DFT results

| compound | system | theory | remark | vacancy formation energy (relative to N2 at 0 K, uncorrected) [eV] |
|---|---|---|---|---|
| a shorted capacitor of wurtzite AlN (0001) between CoAl(110) electrodes | 8 cation planes thick, CsCl-type CoAl strained to fit the film, abrupt single-domain model, polarized from bottom to top, with one N vacancy in the outermost layer at the top interface, one per 42 Å², neutral cell | spin-polarized r²SCAN+rVV10 on geometries relaxed without spin | not checked against measurements; an energy is sensitive to spin; includes a slide or shear of the stack | 3.92 |
| parallel-plate capacitor of wurtzite-type AlN(0001) with both Al(111) plates grounded | 8 cation planes thick, fcc Al strained to fit the film, abrupt single-domain model, polarized from bottom to top, with one N vacancy in the layer of cation plane 6 from the bottom, one per 58 Å², neutral cell | PBEsol on r²SCAN+rVV10 geometries | not checked against measurements; an electrode reconstructed | 5.18 |